compound	symmetry	case	functional	remark	result
isolated neutral Sc–Ti diatomic system	-	lowest state found, referenced to the free atoms	scalar-relativistic PBE0	not checked against measurements	interaction energy ΔE_int at 1.1 Å 45.27 eV; interaction energy ΔE_int at 1.2 Å 28.53 eV; interaction energy ΔE_int at 1.3 Å 17.38 eV; interaction energy ΔE_int at 1.4 Å 10.11 eV; interaction energy ΔE_int at 1.5 Å 5.505 eV; interaction energy ΔE_int at 1.6 Å 2.719 eV
Mo(110) (clean surface)	-	bis(diethylamino)silane adsorbed, in-plane cell area 1.12 nm², pressure of the gas 10 Pa	transition-state theory on r2SCAN+rVV10	crowded by its periodic images	log10 θeq of the intact molecule at 250 °C, neglecting reactions 0.0
a-InGaZnO4:O_i	-	at a site where it rests at charge 0 as a peroxide ion, with O bonded to Ga at 1.85 Å, In at 2.28 Å, In at 2.29 Å, and O bonded to Zn at 1.96 Å, In at 2.22 Å	r2SCAN	a learned potential made the glass; not checked against measurements, and a related check on crystals missed; one site in one model	trap level Et − Ev (0/-2) 0.54 eV
reaction Ti(N(CH3)2)3(Cp)* → Ti(CH3NCH2)(N(CH3)2)2(Cp)* + H* on Si-terminated TiSi(210) (axes b < c < a)	-	-	harmonic transition-state theory on RPBE//rev-vdW-DF2	the reactant is unbound in this method, so this means little	log10(k1/s⁻¹), forward step, T = 200 °C 0.1; log10(k1/s⁻¹), forward step, T = 300 °C 2.2; log10(k1/s⁻¹), forward step, T = 400 °C 3.7
GaN (gallium mononitride)	-	complex formed by a native nitrogen interstitial and boron substituting for gallium, charge +2, spin 1/2, about Cs symmetry, nucleus: N with 1 B at 1.46 Å and 3 Ga at 1.94 to 2.07 Å, 2.41 Å from the atom with the most spin	HSE06	-	¹⁴N principal hyperfine coupling constant (smallest in magnitude) 4.59 MHz; principal component of A(¹⁴N) with the second-largest magnitude 4.61 MHz; ¹⁴N hyperfine A-tensor eigenvalue with the largest absolute value 8.64 MHz; core spin-polarisation contribution to the ¹⁴N Fermi contact term -1.13 MHz
gas-phase ion-pair formation e⁻ + SiMe2(SMe) → SiMe2⁺ + SMe⁻ + e⁻	-	-	r2SCAN-D4//ωB97X-D3(BJ)	not checked against measurements	0 K thermochemical threshold energy 8.71 eV
δ-tungsten monocarbide	-	-	r2SCAN + spin-orbit coupling	not checked against measurements	spin-summed Fermi surface area 9.69 Å⁻²; ⟨vF⟩ 5.18 ×10⁵ m/s; density of states at the Fermi level 0.137 states/(eV atom)
Cl on O's site in amorphous In-Ga-Zn oxide (In:Ga:Zn = 3:2:1)	-	at an O site originally bonded to Ga at 1.88 Å, Zn at 1.98 Å, In at 2.36 Å, In at 2.58 Å, Fermi level at the conduction band minimum, against ½Cl2 and ½O2	r2SCAN	a learned potential made the glass; not checked against measurements; one site in one model; in a larger cell the conduction band may take its electrons; includes a lasting rearrangement of the glass	defect formation energy, q = -1 3.03 eV
Si(111), with one H on each top Si atom	-	C atom (in C9H24HfN3; bonded to 3 H and C; one of 3 alike) of the adsorbed product of the step Si-H* + Hf(NEtMe)4 → Si-Hf(NEtMe)3* + HNEtMe, coverage 0.87 per nm²	HSE06 ΔSCF on r2SCAN+rVV10 geometries	its lab check passed, but had no case like this; the product may have lower forms	binding energy Eb of the carbon 1s level with respect to the vacuum level of the surface without adsorbates (calibrated to one measured line) 289.80 eV
Ru(0001) slab with H adatoms in threefold fcc sites at full monolayer coverage	-	C atom (bonded to 2 H and 2 C; one of 2 alike) of intact adsorbed BuNH2, surface coverage 0.99 nm⁻²	r2SCAN ΔSCF on r2SCAN+rVV10 geometries	not checked against measurements	initial-state part of the C 1s shift (relative to C bonded to 2 H and 2 C in gaseous BuNH2, 1.52 and 1.53 Å from its heavy neighbours, after adding the adsorbate-free surface's work function) 1.14 eV
alpha-aluminum(III) oxide	-	bromine substituting for oxygen, total magnetic moment 1 μB for q = 0 and 0 μB for q = -1	r2SCAN	one charge is never the lowest (negative U); such values missed their lab check	Franck–Condon relaxation energy in charge state 0 after a vertical transition from charge state -1 1.80 eV; Huang-Rhys parameter for charge state 0, from the relaxed geometry of charge state -1 27; effective mode energy in charge state 0, one-dimensional 0/-1 configuration coordinate 59 meV; effective mode energy in charge state -1, one-dimensional 0/-1 configuration coordinate 64 meV; FWHM at 0 K of the luminescence from hole capture by a centre of charge -1 0.86 eV
gas-phase dissociative electron attachment e⁻ + TaF4(OSiMe3) → TaF3(OSiMe3)⁻ + F	-	-	PBE0-D3(BJ)//ωB97X-D3(BJ)	not checked against measurements	0 K thermochemical threshold energy 4.62 eV
TaAs (tantalum monoarsenide)	I41md, No. 109	free-standing (100) nanofilm (thickness 0.52 nm), thickness of 3 atomic planes	PBEsol on rescaled r2SCAN geometries	not checked against measurements	formation energy per atom relative to the parent bulk crystal at 0 K 1.079 eV atom⁻¹; excess energy per unit nominal surface area at 0 K 2.60 J m⁻²
rutile-type TiO2	-	(101) film at -3% biaxial strain, space group P21/c, the ideal rutile cell's axes	PBEsol	the same calculation in PBEsol on the r2SCAN+rVV10 structure missed its lab check	aa component of the electronic dielectric tensor 7.62; bb component of the electronic dielectric tensor 7.48; ε^∞_cc 8.69
a shorted capacitor of wurtzite AlN (0001) between NiAl(110) electrodes	-	8 cation planes thick, CsCl-type NiAl strained to fit the film, abrupt single-domain model	r2SCAN+rVV10	not checked against measurements; the electrode is strained by up to 6.0%	fraction of the bulk out-of-plane polarization retained at the center of the film 101 %
gas-phase reaction Co(MeCp)(CO)2 + H2 → CoH(CO)2 + MeCpH	-	-	PBE0-D3(BJ)	-	imaginary frequency of the transition state (absolute value) 970 cm^-1; H-H distance of the breaking bond at the TS 1.140 Å; RTS(Co-C) for bond breaking 2.140 Å; C···H separation in the TS structure for the nascent bond 1.708 Å; Co···H separation in the TS structure for the nascent bond 1.491 Å